Calculated properties

formula; symmetry; method; permittivity at 633 nm (ε1); permittivity at 633 nm (ε2)
TaW₃; Fm3̄m; r²SCAN; -4.7; 22
MgHfIrPt; F4̄3m; r²SCAN; -6.2; 7.5
Y2P; Pnma; r²SCAN; 2.2; 11
Zr5SnSi2; I4/mcm; r²SCAN; 4.2; 17
V12Pt3Si; Pmmm; r²SCAN; -6.7; 42
LaNi₂SnSb; P4/nmm; r²SCAN; -0.62; 15
Sc₃NiRu₂Ga₃; P6̄2m; r²SCAN; 1.2; 17
BaMg₃Zn₂; C2/m; r²SCAN; -11; 17
Rb; I4/mmm; r²SCAN; -2.5; 0.45
La₂MgSi₂; P4/mbm; r²SCAN; 10; 24
Cu₂IrO₆; Pnnm; r²SCAN; -4.9; 20
Ba2Rh3; P-3m1; r2SCAN+rVV10; -5.2; 12
ZnSc6Se5; C2/m; r²SCAN; -1.7; 9.8
WPd₄Pt; P2/m; r²SCAN; -10; 32
ordered Zr₂Sn₀.₅Ge₀.₅; P4/mcc; r²SCAN; 3.3; 18
Ba₃MgTe₂O₉; P3̄m1; r²SCAN; 1.9; 1.1